Relaxed structures from a DFT study of Mo on Si's site at the perfect 60° dislocation in Si (Fd-3m)

They can include metastable forms and reference structures, such as a clean host or a free molecule. Learned potentials proposed many of the starting structures, and made any amorphous part.

The defect in the dipole's cell (MoSi575, net moment 2 μB), relaxed in r2SCAN:
576
Lattice="18.2425 -18.9558 -1.0481 21.6862 18.9558 0.6063 0 0 15.3992" pbc="T T T"
Si 23.818 -0.4 -0.187
Si 25.956 0.45 -0.2
Si 17.623 -2.762 -0.061
Si 19.824 -16.2 0.009
Si 22.109 -15.402 0.022
Si 22.255 -5.927 0.05
Si 15.474 -3.598 0.007
Si 22.089 -3.562 -0.032
Si 24.292 -2.739 -0.009
Si 15.482 -15.432 0.066
Si 15.635 -13.081 0.134
Si 22.273 -13.034 0.071
Si 17.841 -12.251 0.088
Si 24.547 -12.271 0.112
Si 17.887 -9.892 0.106
Si 24.593 -9.876 0.109
Si 20.098 -9.087 0.082
Si 13.498 -6.834 0.144
Si 20.044 -6.724 0.051
Si 26.842 -6.65 0.122
Si 15.639 -5.951 0.086
Si 29.112 -3.318 0.128
Si 11.298 -3.18 0.141
Si 13.539 -9.151 0.174
Si 26.849 -9.076 0.168
Si 29.099 -5.767 0.188
Si 11.339 -9.881 0.342
Si 31.554 -2.634 0.348
Si 10.892 -0.932 0.33
Si 32.234 -0.322 0.444
Si 9.127 -6.143 0.481
Si 38.802 -0.424 0.514
Si 34.509 0.399 0.517
Si 6.913 -6.784 0.603
Si 9.143 -3.857 0.586
Si 34.949 2.734 0.728
Si 4.992 -2.746 0.755
Si 30.793 3.843 0.894
Si 33.024 6.769 0.879
Si 5.436 -0.411 0.968
Si 7.71 0.309 1.038
Si 1.151 0.413 0.974
Si 30.809 6.129 1
Si 29.048 0.912 1.14
Si 8.4 2.619 1.133
Si 28.597 9.866 1.14
Si 28.639 3.16 1.333
Si 10.842 3.288 1.342
Si 10.841 5.742 1.298
Si 26.438 6.817 1.334
Si 13.092 9.05 1.323
Si 26.398 9.135 1.307
Si 24.303 13.068 1.348
Si 17.676 5.912 1.433
Si 24.295 5.938 1.393
Si 13.096 6.627 1.364
Si 19.887 6.71 1.43
Si 19.837 9.073 1.401
Si 15.346 9.859 1.377
Si 22.047 9.879 1.375
Si 22.097 12.238 1.395
Si 15.395 12.254 1.375
Si 17.67 13.019 1.416
Si 24.46 15.419 1.418
Si 15.621 2.724 1.495
Si 22.307 2.749 1.54
Si 17.828 3.546 1.514
Si 24.456 3.586 1.472
Si 17.853 15.386 1.475
Si 20.132 16.188 1.481
Si 13.973 -0.458 1.674
Si 20.537 -0.413 1.725
Si 27.185 -0.294 1.743
Si 16.111 0.387 1.662
Si 22.713 0.407 1.731
Si 18.758 -15.399 1.946
Si 18.749 -3.569 1.881
Si 25.542 -3.499 1.938
Si 14.373 -2.808 1.925
Si 20.931 -2.761 1.871
Si 16.521 -16.237 1.969
Si 18.928 -13.039 2.002
Si 21.167 -12.238 1.997
Si 21.218 -9.87 2.006
Si 16.793 -9.099 2.037
Si 23.456 -9.081 2.023
Si 16.735 -6.745 2.012
Si 23.418 -6.701 1.985
Si 18.919 -5.929 1.968
Si 25.653 -5.884 2.023
Si 12.362 -3.909 2.046
Si 27.786 -2.61 1.988
Si 14.574 -12.263 2.067
Si 14.61 -9.926 2.095
Si 27.974 -9.921 2.112
Si 30.23 -6.622 2.14
Si 12.434 -6.191 2.122
Si 32.521 -5.881 2.246
Si 10.236 -9.163 2.305
Si 32.644 -3.494 2.286
Si 31.169 0.711 2.264
Si 10.229 -6.863 2.366
Si 34.993 -2.761 2.35
Si 35.504 -0.43 2.438
Si 8.126 -2.952 2.546
Si 37.773 0.381 2.456
Si 5.865 -5.963 2.551
Si 5.94 -3.637 2.647
Si 33.954 3.614 2.67
Si 10.846 -0.899 2.775
Si 31.75 2.936 2.76
Si 34.054 5.944 2.774
Si 2.193 -0.398 2.9
Si 4.481 0.405 2.937
Si 8.569 -0.67 2.958
Si 4.954 2.743 2.995
Si 29.715 6.828 2.975
Si 29.697 9.131 3.036
Si 7.3 3.465 3.06
Si 7.42 5.856 3.094
Si 27.55 6.047 3.24
Si 9.709 6.598 3.198
Si 11.964 9.9 3.224
Si 25.309 9.936 3.225
Si 12.149 2.624 3.322
Si 14.287 5.873 3.309
Si 16.521 6.69 3.346
Si 23.188 6.731 3.315
Si 16.483 9.07 3.311
Si 23.136 9.085 3.293
Si 18.722 9.858 3.327
Si 18.776 12.226 3.338
Si 25.345 12.261 3.259
Si 21.016 13.028 3.332
Si 25.558 2.798 3.411
Si 14.396 3.491 3.385
Si 21.172 3.559 3.444
Si 27.646 3.721 3.366
Si 21.006 5.917 3.361
Si 21.199 15.388 3.394
Si 23.44 16.22 3.373
Si 12.689 0.305 3.502
Si 18.99 2.748 3.46
Si 17.218 -0.424 3.628
Si 19.381 0.401 3.619
Si 23.926 -0.39 3.678
Si 26.094 0.488 3.674
Si 22.108 -3.554 3.813
Si 17.627 -2.767 3.794
Si 24.324 -2.738 3.834
Si 19.823 -16.197 3.859
Si 15.465 -15.432 3.901
Si 22.105 -15.394 3.871
Si 22.272 -13.029 3.92
Si 17.839 -12.252 3.935
Si 20.1 -9.085 3.929
Si 20.049 -6.72 3.896
Si 15.638 -5.958 3.941
Si 22.262 -5.922 3.897
Si 15.482 -3.603 3.851
Si 11.22 -2.999 3.856
Si 15.629 -13.078 3.972
Si 24.545 -12.266 3.959
Si 17.888 -9.891 3.954
Si 24.592 -9.873 3.957
Si 26.848 -9.075 4.017
Si 13.51 -6.874 4.049
Si 26.839 -6.649 3.971
Si 29.09 -5.762 4.035
Si 29.081 -3.312 3.98
Si 13.542 -9.184 4.053
Si 11.336 -9.906 4.197
Si 31.507 -2.64 4.192
Si 32.059 -0.303 4.207
Si 9.137 -6.097 4.319
Si 34.404 0.409 4.325
Si 6.923 -6.756 4.445
Si 9.136 -3.799 4.411
Si 38.808 -0.43 4.367
Si 5.02 -2.748 4.621
Si 34.922 2.734 4.561
Si 33.013 6.742 4.736
Si 1.136 0.418 4.817
Si 30.801 3.783 4.769
Si 5.539 -0.423 4.858
Si 30.8 6.082 4.862
Si 7.882 0.289 4.976
Si 8.434 2.625 4.994
Si 28.6 9.891 4.984
Si 26.425 6.858 5.129
Si 26.394 9.168 5.126
Si 10.857 3.298 5.2
Si 10.848 5.748 5.151
Si 24.294 5.948 5.234
Si 13.098 6.635 5.212
Si 13.089 9.061 5.169
Si 15.345 9.86 5.227
Si 22.049 9.878 5.227
Si 22.1 12.238 5.248
Si 15.392 12.253 5.227
Si 24.31 13.063 5.21
Si 15.611 2.723 5.342
Si 28.715 2.983 5.322
Si 24.442 3.596 5.318
Si 17.673 5.907 5.284
Si 19.886 6.706 5.284
Si 19.837 9.071 5.253
Si 17.667 13.016 5.265
Si 17.838 15.381 5.315
Si 24.479 15.417 5.282
Si 20.121 16.184 5.325
Si 22.298 2.755 5.38
Si 17.825 3.54 5.364
Si 13.842 -0.504 5.497
Si 16.008 0.375 5.497
Si 22.707 0.412 5.542
Si 20.545 -0.413 5.552
Si 18.753 -3.573 5.73
Si 20.934 -2.761 5.711
Si 27.245 -0.316 5.673
Si 16.506 -16.233 5.811
Si 18.749 -15.403 5.794
Si 21.164 -12.241 5.848
Si 23.415 -6.705 5.836
Si 18.927 -5.931 5.817
Si 12.29 -3.74 5.809
Si 25.536 -3.507 5.795
Si 14.375 -2.812 5.763
Si 18.924 -13.042 5.852
Si 14.592 -12.277 5.922
Si 21.215 -9.873 5.856
Si 16.799 -9.097 5.887
Si 23.454 -9.085 5.873
Si 16.744 -6.742 5.862
Si 12.386 -6.065 5.938
Si 25.65 -5.89 5.877
Si 27.784 -2.637 5.859
Si 14.627 -9.951 5.955
Si 27.975 -9.916 5.962
Si 30.227 -6.609 5.992
Si 10.239 -9.145 6.145
Si 32.517 -5.869 6.094
Si 32.638 -3.477 6.13
Si 10.22 -6.843 6.205
Si 34.988 -2.756 6.191
Si 35.462 -0.419 6.248
Si 31.369 0.654 6.224
Si 37.751 0.385 6.285
Si 5.883 -5.959 6.407
Si 8.188 -2.951 6.42
Si 29.091 0.883 6.406
Si 5.985 -3.629 6.513
Si 33.999 3.622 6.534
Si 31.812 2.936 6.634
Si 34.071 5.948 6.63
Si 2.174 -0.394 6.727
Si 4.442 0.417 6.746
Si 4.953 2.748 6.835
Si 29.707 6.849 6.814
Si 8.771 -0.727 6.916
Si 7.3 3.48 6.9
Si 7.419 5.867 6.938
Si 29.7 9.149 6.876
Si 9.708 6.606 7.046
Si 27.572 3.893 7.131
Si 27.502 6.175 7.057
Si 23.142 9.085 7.144
Si 11.963 9.908 7.073
Si 25.327 9.91 7.085
Si 25.364 12.247 7.115
Si 12.152 2.592 7.181
Si 25.55 2.811 7.243
Si 14.393 3.482 7.237
Si 14.284 5.866 7.158
Si 21.014 5.916 7.212
Si 16.517 6.686 7.196
Si 23.198 6.732 7.167
Si 16.48 9.067 7.16
Si 18.719 9.856 7.176
Si 18.772 12.224 7.187
Si 21.011 13.025 7.18
Si 21.189 15.385 7.236
Si 23.424 16.224 7.212
Si 18.994 2.747 7.309
Si 21.178 3.556 7.297
Si 17.218 -0.42 7.444
Si 12.752 0.278 7.425
Si 19.393 0.4 7.45
Si 23.811 -0.398 7.508
Si 25.941 0.468 7.481
Si 17.623 -2.762 7.636
Si 19.824 -16.2 7.707
Si 22.109 -15.402 7.72
Si 20.045 -6.724 7.749
Si 22.255 -5.926 7.747
Si 15.474 -3.598 7.705
Si 22.087 -3.562 7.658
Si 24.288 -2.738 7.67
Si 15.481 -15.433 7.765
Si 15.635 -13.082 7.833
Si 22.273 -13.034 7.77
Si 17.841 -12.251 7.787
Si 24.547 -12.27 7.811
Si 17.888 -9.892 7.805
Si 24.593 -9.875 7.808
Si 20.098 -9.087 7.78
Si 13.498 -6.834 7.844
Si 26.842 -6.648 7.824
Si 15.639 -5.951 7.786
Si 11.298 -3.18 7.842
Si 13.539 -9.152 7.873
Si 26.849 -9.074 7.868
Si 29.094 -5.756 7.896
Si 29.092 -3.302 7.859
Si 11.339 -9.881 8.041
Si 10.893 -0.932 8.031
Si 31.541 -2.633 8.061
Si 32.23 -0.323 8.147
Si 9.128 -6.143 8.181
Si 38.801 -0.425 8.208
Si 34.506 0.398 8.217
Si 6.913 -6.784 8.303
Si 9.144 -3.857 8.287
Si 34.948 2.733 8.427
Si 4.993 -2.747 8.454
Si 30.792 3.843 8.592
Si 33.023 6.769 8.578
Si 5.437 -0.411 8.667
Si 7.711 0.31 8.737
Si 1.15 0.412 8.67
Si 30.808 6.129 8.699
Si 8.401 2.619 8.832
Si 28.597 9.866 8.839
Si 29.041 0.914 8.852
Si 28.638 3.162 9.034
Si 10.842 3.288 9.041
Si 10.842 5.742 8.995
Si 26.437 6.818 9.035
Si 13.09 9.054 9.012
Si 26.397 9.136 9.007
Si 24.303 13.067 9.048
Si 17.677 5.911 9.132
Si 24.294 5.94 9.093
Si 13.095 6.63 9.058
Si 19.888 6.709 9.13
Si 19.837 9.072 9.1
Si 15.344 9.862 9.075
Si 22.048 9.878 9.075
Si 22.097 12.237 9.094
Si 15.39 12.258 9.076
Si 17.666 13.019 9.112
Si 24.46 15.419 9.116
Si 15.622 2.724 9.194
Si 22.305 2.75 9.238
Si 17.829 3.546 9.213
Si 24.454 3.589 9.17
Si 17.844 15.387 9.156
Si 20.127 16.188 9.172
Si 13.974 -0.458 9.373
Si 20.533 -0.412 9.423
Si 27.146 -0.261 9.422
Si 16.113 0.387 9.361
Si 22.708 0.408 9.428
Si 18.76 -15.399 9.644
Si 18.749 -3.569 9.578
Si 25.502 -3.498 9.626
Si 14.374 -2.809 9.625
Si 20.931 -2.76 9.564
Si 16.524 -16.236 9.667
Si 18.929 -13.039 9.701
Si 21.167 -12.239 9.695
Si 21.217 -9.871 9.705
Si 16.794 -9.098 9.736
Si 23.454 -9.082 9.722
Si 16.736 -6.745 9.711
Si 23.415 -6.701 9.684
Si 18.919 -5.929 9.666
Si 25.648 -5.883 9.721
Si 12.363 -3.909 9.746
Si 27.709 -2.56 9.677
Si 14.575 -12.262 9.766
Si 14.61 -9.926 9.794
Si 27.974 -9.924 9.811
Si 30.231 -6.633 9.839
Si 12.434 -6.191 9.822
Si 10.236 -9.164 10.004
Si 32.521 -5.879 9.95
Si 32.663 -3.491 9.986
Si 35.01 -2.761 10.042
Si 31.173 0.709 9.971
Si 10.229 -6.864 10.066
Si 35.514 -0.428 10.134
Si 8.126 -2.951 10.246
Si 37.78 0.382 10.151
Si 5.865 -5.963 10.251
Si 5.939 -3.637 10.348
Si 33.955 3.614 10.37
Si 10.846 -0.899 10.475
Si 31.749 2.938 10.459
Si 34.054 5.944 10.473
Si 2.192 -0.398 10.597
Si 4.48 0.405 10.636
Si 8.569 -0.67 10.658
Si 4.953 2.742 10.693
Si 29.715 6.828 10.675
Si 29.697 9.13 10.735
Si 7.3 3.464 10.759
Si 7.419 5.855 10.792
Si 27.549 6.048 10.941
Si 9.708 6.596 10.897
Si 11.967 9.891 10.918
Si 25.309 9.936 10.925
Si 12.149 2.623 11.021
Si 14.287 5.875 11.005
Si 16.521 6.691 11.044
Si 23.189 6.73 11.017
Si 16.483 9.071 11.009
Si 23.136 9.084 10.994
Si 18.722 9.859 11.025
Si 18.775 12.227 11.035
Si 25.345 12.262 10.959
Si 21.015 13.028 11.03
Si 25.552 2.804 11.112
Si 14.396 3.492 11.083
Si 21.172 3.559 11.145
Si 27.644 3.723 11.067
Si 21.006 5.917 11.062
Si 21.195 15.389 11.088
Si 23.437 16.22 11.07
Si 12.69 0.305 11.202
Si 18.991 2.748 11.16
Si 17.219 -0.424 11.329
Si 19.381 0.401 11.32
Si 23.915 -0.386 11.377
Si 26.08 0.496 11.373
Si 22.095 -3.554 11.512
Si 17.631 -2.767 11.494
Si 24.305 -2.735 11.53
Si 19.822 -16.198 11.559
Si 15.476 -15.425 11.6
Si 22.103 -15.397 11.57
Si 22.268 -13.032 11.619
Si 17.842 -12.249 11.635
Si 20.1 -9.085 11.629
Si 20.048 -6.72 11.596
Si 15.639 -5.958 11.641
Si 22.26 -5.921 11.596
Si 15.485 -3.603 11.551
Si 11.221 -3 11.555
Si 15.633 -13.073 11.671
Si 24.541 -12.273 11.658
Si 17.888 -9.89 11.654
Si 24.583 -9.883 11.656
Si 26.837 -9.093 11.716
Si 13.511 -6.874 11.749
Si 26.818 -6.672 11.671
Mo 29.134 -3.307 11.652
Si 13.542 -9.184 11.753
Si 29.078 -5.824 11.752
Si 11.336 -9.906 11.896
Si 31.608 -2.597 11.921
Si 32.119 -0.274 11.91
Si 9.136 -6.097 12.018
Si 34.44 0.43 12.027
Si 6.923 -6.757 12.144
Si 9.136 -3.799 12.111
Si 38.81 -0.431 12.065
Si 5.017 -2.748 12.321
Si 34.936 2.749 12.261
Si 33.013 6.741 12.436
Si 1.137 0.417 12.516
Si 30.799 3.783 12.469
Si 5.537 -0.423 12.558
Si 30.799 6.081 12.562
Si 7.881 0.289 12.675
Si 8.433 2.625 12.693
Si 28.599 9.891 12.683
Si 26.425 6.858 12.83
Si 26.394 9.168 12.827
Si 10.857 3.296 12.9
Si 10.848 5.746 12.85
Si 24.295 5.946 12.937
Si 13.099 6.632 12.911
Si 13.092 9.056 12.867
Si 15.346 9.858 12.926
Si 22.048 9.878 12.927
Si 22.099 12.239 12.947
Si 15.396 12.25 12.926
Si 24.309 13.064 12.909
Si 15.611 2.724 13.042
Si 28.714 2.978 13.019
Si 24.444 3.592 13.025
Si 17.673 5.908 12.984
Si 19.886 6.706 12.983
Si 19.836 9.072 12.952
Si 17.669 13.014 12.964
Si 17.844 15.38 13.013
Si 24.475 15.418 12.981
Si 20.125 16.184 13.023
Si 22.298 2.755 13.083
Si 17.826 3.54 13.064
Si 13.842 -0.503 13.196
Si 16.008 0.376 13.197
Si 22.708 0.412 13.247
Si 20.546 -0.413 13.256
Si 18.754 -3.572 13.433
Si 20.935 -2.761 13.418
Si 27.238 -0.313 13.365
Si 16.51 -16.231 13.512
Si 18.752 -15.402 13.494
Si 21.164 -12.242 13.548
Si 23.409 -6.709 13.537
Si 18.927 -5.93 13.518
Si 12.291 -3.74 13.509
Si 25.495 -3.516 13.497
Si 14.377 -2.812 13.463
Si 18.924 -13.042 13.552
Si 14.593 -12.276 13.622
Si 21.213 -9.874 13.556
Si 16.799 -9.096 13.587
Si 23.451 -9.089 13.573
Si 16.744 -6.742 13.562
Si 12.386 -6.065 13.638
Si 25.643 -5.897 13.576
Si 27.729 -2.645 13.564
Si 14.628 -9.95 13.655
Si 27.975 -9.92 13.662
Si 30.241 -6.638 13.701
Si 10.239 -9.146 13.844
Si 32.526 -5.871 13.793
Si 32.691 -3.479 13.843
Si 10.22 -6.843 13.905
Si 35.023 -2.756 13.904
Si 31.379 0.657 13.921
Si 35.477 -0.415 13.952
Si 37.761 0.387 13.988
Si 5.882 -5.958 14.107
Si 8.187 -2.951 14.119
Si 29.095 0.874 14.092
Si 5.983 -3.628 14.212
Si 34 3.624 14.234
Si 31.812 2.939 14.334
Si 34.072 5.95 14.33
Si 2.171 -0.394 14.428
Si 4.441 0.417 14.446
Si 4.952 2.748 14.535
Si 29.707 6.848 14.514
Si 8.77 -0.727 14.615
Si 7.299 3.479 14.6
Si 7.418 5.865 14.638
Si 29.7 9.148 14.575
Si 9.708 6.603 14.746
Si 27.573 3.89 14.829
Si 27.502 6.172 14.756
Si 23.142 9.085 14.844
Si 11.971 9.889 14.779
Si 25.326 9.911 14.785
Si 25.363 12.248 14.814
Si 12.151 2.592 14.88
Si 25.556 2.799 14.95
Si 14.392 3.482 14.937
Si 14.283 5.867 14.859
Si 21.014 5.916 14.913
Si 16.517 6.686 14.895
Si 23.198 6.732 14.868
Si 16.481 9.065 14.86
Si 18.719 9.856 14.876
Si 18.773 12.224 14.887
Si 21.011 13.026 14.88
Si 21.187 15.386 14.938
Si 23.422 16.224 14.913
Si 18.994 2.748 15.01
Si 21.178 3.556 14.998
Si 17.218 -0.419 15.145
Si 12.752 0.278 15.125
Si 19.394 0.4 15.152
